Relaxed structures from a DFT study of the etch step COF2(g) → COF (on 1 Al and 1 O) + F (on 1 Al), with the surface's Al-Al, Al-O and Al-O parted (COF2 breaking its C-F bond) on bare α-Al2O3(0001)

They can include metastable forms, forms that only their symmetry keeps from distorting, and reference structures, such as a clean host or a free molecule. Many lattices were held, and may come from another functional. Learned potentials proposed many of the starting structures, and made any amorphous part.

A slab (56 Al, 1 C, 2 F and 85 O atoms), relaxed in r2SCAN+rVV10 with the first 35 atoms held:
144
Lattice="12.5758 0 0 -6.2879 10.891 0 0 0 22.5" pbc="T T F"
Al 0.001 0 6
Al 8.085 1.556 6
Al 3.594 3.112 6
Al -0.897 4.668 6
Al 7.187 6.224 6
Al 2.696 7.78 6
Al -1.796 9.335 6
O 11.002 0.59 6.137
O 1.299 1.069 6.137
O 3.871 1.453 6.137
O 6.511 2.146 6.137
O 9.383 2.625 6.137
O -0.621 3.009 6.137
O 2.019 3.702 6.137
O 4.892 4.181 6.137
O 7.464 4.565 6.137
O -2.472 5.258 6.137
O 0.401 5.737 6.137
O 2.972 6.121 6.137
O 5.612 6.814 6.137
O -4.091 7.293 6.137
O -1.519 7.677 6.137
O 1.121 8.369 6.137
O 3.994 8.848 6.137
O 6.565 9.233 6.137
O -3.37 9.925 6.137
O -0.498 10.404 6.137
O 2.074 10.789 6.137
Al 5.391 1.038 7.002
Al 0.899 2.594 7.002
Al 8.984 4.149 7.002
Al 4.492 5.705 7.002
Al 0.001 7.261 7.002
Al -4.491 8.817 7.002
Al 3.594 10.373 7.002
Al 2.694 0.52 7.282
Al 10.781 2.075 7.282
Al 6.289 3.631 7.282
Al 1.797 5.186 7.281
Al -2.694 6.742 7.281
Al 5.391 8.298 7.282
Al 0.899 9.854 7.281
O 4.278 0.063 8.281
O 6.79 0.562 8.28
O 9.594 0.933 8.279
O -0.214 1.619 8.278
O 2.3 2.116 8.279
O 5.102 2.489 8.281
O 7.868 3.174 8.281
O 10.38 3.673 8.277
O 0.613 4.045 8.279
O 3.381 4.733 8.278
O 5.893 5.229 8.28
O 8.695 5.6 8.279
O -1.112 6.286 8.28
O 1.402 6.785 8.28
O 4.205 7.156 8.281
O 6.972 7.841 8.28
O -3.09 8.339 8.28
O -0.287 8.713 8.281
O 2.481 9.398 8.279
O 4.995 9.896 8.279
O -4.777 10.265 8.277
Al 0.004 0.001 9.172
Al 8.087 1.555 9.175
Al 3.59 3.115 9.171
Al -0.898 4.664 9.173
Al 7.187 6.224 9.176
Al 2.696 7.78 9.176
Al -1.797 9.334 9.175
Al 5.389 1.038 9.573
Al 0.897 2.594 9.593
Al 8.983 4.15 9.578
Al 4.492 5.706 9.577
Al 0 7.259 9.579
Al -4.492 8.816 9.579
Al 3.597 10.372 9.577
O 8.375 0.105 10.472
O 11.178 0.478 10.47
O 1.117 0.966 10.463
O 3.88 1.66 10.478
O 6.679 2.029 10.481
O 9.197 2.532 10.475
O -0.621 3.224 10.46
O 2.202 3.589 10.469
O 4.707 4.09 10.477
O 7.474 4.772 10.476
O -2.301 5.146 10.475
O 0.216 5.642 10.475
O 2.985 6.325 10.479
O 5.785 6.7 10.478
O 8.299 7.197 10.474
O -1.508 7.886 10.475
O 1.295 8.255 10.475
O 3.809 8.755 10.474
O 6.577 9.44 10.474
O -3.196 9.811 10.472
O -0.683 10.316 10.48
Al 2.687 0.52 11.462
Al 10.79 2.078 11.468
Al 6.287 3.632 11.475
Al 1.792 5.176 11.475
Al -2.695 6.741 11.473
Al 5.393 8.303 11.473
Al 0.903 9.852 11.472
Al 0.003 0.011 11.747
Al 3.585 3.113 11.744
Al -0.893 4.662 11.749
Al 8.093 1.557 11.753
Al 7.188 6.226 11.755
Al 2.696 7.777 11.754
Al -1.799 9.336 11.755
O 6.977 0.444 12.616
O 9.612 1.142 12.615
O -0.395 1.534 12.603
O 2.46 2.008 12.627
O 5.104 2.696 12.617
O 7.684 3.079 12.617
O -2.014 3.558 12.62
O 0.622 4.242 12.612
O 3.19 4.631 12.626
O 6.068 5.115 12.618
O 8.707 5.81 12.619
O -1.298 6.189 12.615
O 1.576 6.667 12.619
O 4.217 7.368 12.618
O 6.788 7.751 12.62
O -2.918 8.228 12.619
O -0.276 8.922 12.616
O 2.298 9.302 12.617
O 5.175 9.788 12.616
O -4.767 10.484 12.618
O -2.202 10.867 12.612
Al 5.4 1.034 12.694
Al 8.985 4.149 12.74
Al 4.49 5.706 12.727
Al 0 7.26 12.743
Al 3.597 10.373 12.745
Al -4.492 8.823 12.763
Al 0.879 2.598 12.933
F 1.232 2.387 14.877
C 2.508 1.802 15.094
F 3.334 2.792 15.159
O 2.642 0.676 15.346

A slab (56 Al, 1 C, 2 F and 85 O atoms), relaxed in r2SCAN+rVV10 with the first 35 atoms held:
144
Lattice="12.5758 0 0 -6.2879 10.891 0 0 0 22.5" pbc="T T F"
Al 0.001 0 6
Al 8.085 1.556 6
Al 3.594 3.112 6
Al -0.897 4.668 6
Al 7.187 6.224 6
Al 2.696 7.78 6
Al -1.796 9.335 6
O 11.002 0.59 6.137
O 1.299 1.069 6.137
O 3.871 1.453 6.137
O 6.511 2.146 6.137
O 9.383 2.625 6.137
O -0.621 3.009 6.137
O 2.019 3.702 6.137
O 4.892 4.181 6.137
O 7.464 4.565 6.137
O -2.472 5.258 6.137
O 0.401 5.737 6.137
O 2.972 6.121 6.137
O 5.612 6.814 6.137
O -4.091 7.293 6.137
O -1.519 7.677 6.137
O 1.121 8.369 6.137
O 3.994 8.848 6.137
O 6.565 9.233 6.137
O -3.37 9.925 6.137
O -0.498 10.404 6.137
O 2.074 10.789 6.137
Al 5.391 1.038 7.002
Al 0.899 2.594 7.002
Al 8.984 4.149 7.002
Al 4.492 5.705 7.002
Al 0.001 7.261 7.002
Al -4.491 8.817 7.002
Al 3.594 10.373 7.002
Al 2.695 0.518 7.275
Al 10.781 2.076 7.288
Al 6.293 3.631 7.281
Al 1.794 5.19 7.281
Al -2.693 6.738 7.276
Al 5.388 8.3 7.279
Al 0.902 9.857 7.284
O 4.275 0.067 8.283
O 6.794 0.565 8.28
O 9.594 0.935 8.291
O -0.211 1.619 8.283
O 2.297 2.121 8.274
O 5.1 2.486 8.281
O 7.872 3.18 8.277
O 10.382 3.676 8.272
O 0.623 4.046 8.29
O 3.369 4.739 8.278
O 5.888 5.233 8.274
O 8.696 5.6 8.277
O -1.106 6.283 8.279
O 1.407 6.788 8.285
O 4.201 7.162 8.284
O 6.969 7.835 8.277
O -3.088 8.325 8.258
O -0.277 8.704 8.268
O 2.481 9.406 8.288
O 4.993 9.896 8.283
O -4.781 10.263 8.271
Al 3.588 3.12 9.128
Al -1.78 9.314 9.144
Al 8.084 1.57 9.191
Al -0.9 4.666 9.174
Al 7.186 6.209 9.176
Al 2.693 7.792 9.187
Al 6.286 10.889 9.171
Al -4.509 8.778 9.548
Al 5.407 1.034 9.603
Al 0.887 2.61 9.619
Al 8.99 4.151 9.585
Al 4.489 5.733 9.578
Al 0.016 7.254 9.589
Al 3.589 10.391 9.593
O -0.633 3.237 10.447
O 4.719 4.102 10.427
O -3.188 9.75 10.386
O -0.679 10.286 10.439
O 8.361 0.119 10.502
O 11.195 0.494 10.48
O 1.15 0.978 10.455
O 3.818 1.687 10.467
O 6.695 2.049 10.457
O 9.199 2.543 10.489
O 2.209 3.559 10.533
O 7.472 4.779 10.47
O -2.296 5.151 10.476
O 0.231 5.639 10.481
O 2.986 6.331 10.495
O 5.787 6.718 10.477
O 8.3 7.191 10.467
O -1.496 7.877 10.468
O 1.297 8.265 10.491
O 3.812 8.773 10.486
O 6.598 9.455 10.478
Al 2.722 0.391 11.228
Al 10.798 2.095 11.479
Al 6.306 3.633 11.461
Al 1.781 5.171 11.52
Al -2.686 6.744 11.469
Al 5.399 8.331 11.477
Al 0.878 9.893 11.506
Al 3.66 3.203 11.655
Al -0.871 4.663 11.746
Al -1.769 9.343 11.724
Al 0.028 0.079 11.768
Al 8.048 1.559 11.79
Al 7.19 6.24 11.755
Al 2.687 7.801 11.765
O 4.059 0.033 12.438
O 5.094 2.702 12.53
O 6.86 0.497 12.648
O 9.602 1.157 12.626
O -0.336 1.594 12.597
O 7.683 3.104 12.63
O -1.994 3.571 12.638
O 0.637 4.219 12.609
O 3.213 4.632 12.624
O 6.058 5.131 12.605
O 8.711 5.817 12.615
O -1.291 6.197 12.611
O 1.581 6.681 12.641
O 4.218 7.4 12.631
O 6.8 7.779 12.614
O -2.916 8.259 12.588
O -0.284 8.933 12.637
O 2.294 9.338 12.631
O 5.201 9.827 12.621
O -4.7 10.548 12.566
Al -4.486 8.865 12.73
Al 9 4.157 12.77
Al 4.491 5.739 12.767
Al 0.001 7.269 12.78
Al 3.612 10.392 12.774
Al 5.28 1.081 13.066
Al 0.533 2.763 13.525
O 2.412 2.16 13.554
C 3.049 1.666 14.538
O 4.246 1.356 14.632
F 0.164 2.924 15.13
F 2.333 1.459 15.624

A slab (56 Al, 1 C, 2 F and 85 O atoms), relaxed in r2SCAN+rVV10 with the first 35 atoms held:
144
Lattice="12.5758 0 0 -6.2879 10.891 0 0 0 22.5" pbc="T T F"
Al 0.001 0 6
Al 8.085 1.556 6
Al 3.594 3.112 6
Al -0.897 4.668 6
Al 7.187 6.224 6
Al 2.696 7.78 6
Al -1.796 9.335 6
O 11.002 0.59 6.137
O 1.299 1.069 6.137
O 3.871 1.453 6.137
O 6.511 2.146 6.137
O 9.383 2.625 6.137
O -0.621 3.009 6.137
O 2.019 3.702 6.137
O 4.892 4.181 6.137
O 7.464 4.565 6.137
O -2.472 5.258 6.137
O 0.401 5.737 6.137
O 2.972 6.121 6.137
O 5.612 6.814 6.137
O -4.091 7.293 6.137
O -1.519 7.677 6.137
O 1.121 8.369 6.137
O 3.994 8.848 6.137
O 6.565 9.233 6.137
O -3.37 9.925 6.137
O -0.498 10.404 6.137
O 2.074 10.789 6.137
Al 5.391 1.038 7.002
Al 0.899 2.594 7.002
Al 8.984 4.149 7.002
Al 4.492 5.705 7.002
Al 0.001 7.261 7.002
Al -4.491 8.817 7.002
Al 3.594 10.373 7.002
Al 2.695 0.519 7.282
Al 10.78 2.073 7.282
Al 6.289 3.631 7.281
Al 1.798 5.187 7.281
Al -2.694 6.743 7.281
Al 5.39 8.3 7.282
Al 0.901 9.854 7.282
O 4.276 0.063 8.281
O 6.786 0.563 8.276
O 9.595 0.935 8.278
O -0.21 1.623 8.276
O 2.302 2.117 8.281
O 5.102 2.489 8.28
O 7.869 3.173 8.281
O 10.385 3.674 8.281
O 0.613 4.046 8.281
O 3.379 4.729 8.28
O 5.895 5.227 8.281
O 8.696 5.6 8.281
O -1.113 6.286 8.282
O 1.401 6.785 8.28
O 4.206 7.151 8.276
O 6.973 7.842 8.28
O -3.09 8.34 8.28
O -0.289 8.713 8.282
O 2.479 9.398 8.277
O 4.995 9.895 8.277
O -4.779 10.269 8.281
Al 12.572 0.003 9.175
Al 8.085 1.55 9.172
Al 3.595 3.113 9.177
Al -0.896 4.667 9.177
Al 7.186 6.225 9.177
Al 2.701 7.782 9.173
Al -1.798 9.335 9.177
Al 5.391 1.037 9.572
Al 0.9 2.593 9.575
Al 8.983 4.147 9.571
Al 4.492 5.706 9.577
Al 0.003 7.263 9.576
Al -4.494 8.82 9.577
Al 3.595 10.372 9.6
O 8.358 0.114 10.454
O 11.191 0.485 10.455
O 1.115 0.982 10.48
O 3.887 1.659 10.48
O 6.676 2.028 10.483
O 9.198 2.536 10.476
O -0.605 3.215 10.48
O 2.192 3.587 10.478
O 4.706 4.088 10.476
O 7.481 4.768 10.481
O -2.303 5.139 10.481
O 0.213 5.646 10.477
O 2.986 6.325 10.476
O 5.785 6.698 10.478
O 8.298 7.201 10.475
O -1.505 7.885 10.478
O 1.293 8.256 10.475
O 3.808 8.738 10.455
O 6.576 9.44 10.476
O -3.198 9.81 10.476
O -0.682 10.318 10.485
Al 2.689 0.518 11.476
Al 10.778 2.055 11.473
Al 6.29 3.628 11.477
Al 1.801 5.193 11.474
Al -2.696 6.745 11.474
Al 5.377 8.313 11.476
Al 0.919 9.857 11.474
Al 8.099 1.54 11.747
Al 3.594 3.114 11.757
Al -0.897 4.663 11.757
Al 7.181 6.231 11.755
Al 2.703 7.797 11.751
Al -1.793 9.336 11.757
Al 6.269 10.887 11.754
O 6.975 0.446 12.633
O 9.615 1.116 12.595
O -0.404 1.521 12.629
O 2.477 2.003 12.618
O 5.115 2.701 12.619
O 7.688 3.068 12.619
O -2.016 3.551 12.62
O 0.625 4.257 12.618
O 3.193 4.637 12.619
O 6.07 5.114 12.619
O 8.705 5.814 12.615
O -1.299 6.191 12.616
O 1.583 6.677 12.615
O 4.215 7.37 12.624
O 6.78 7.752 12.619
O -2.916 8.228 12.618
O -0.27 8.924 12.62
O 2.311 9.319 12.602
O 5.147 9.788 12.608
O -4.777 10.479 12.617
O -2.201 10.857 12.618
Al 5.391 1.036 12.674
Al 0.899 2.593 12.708
Al 8.983 4.151 12.674
Al 4.493 5.709 12.726
Al 0.004 7.261 12.715
Al -4.494 8.82 12.728
Al 3.595 10.369 13.005
O 3.5 10.473 14.955
F 8.411 1.298 15.229
C 9.185 0.359 15.636
F 9.243 0.339 16.93
